DFT results

Task: estimate the SevenNet-l3i5 (machine-learned potential) result for PbGe2Cl6 (C2/m) (remark: doubtful: it relaxed to a cell whose proportions differ from the given one's by over 8%; without LO-TO splitting).
Answer: top zone-centre optical mode 286 cm⁻¹

Task: estimate the MACE-MPA-0 (machine-learned potential) result for Pt2Ag3 (I4/mmm) (remark: without LO-TO splitting).
Answer: top zone-centre optical mode 154 cm⁻¹

Q: What does MACE-MPA-0 (machine-learned potential) give for ZnSnSSe (P63mc, #186) (remark: without LO-TO splitting)?
A: The top zone-centre optical mode is 274 cm⁻¹.

Q: What does PET-MAD-S 1.6 (machine-learned potential) give for InRu2Pa (Fm-3m, #225) (+1.6% biaxial strain parallel to (001)) (remark: without LO-TO splitting)?
A: The top zone-centre optical mode is 167 cm⁻¹.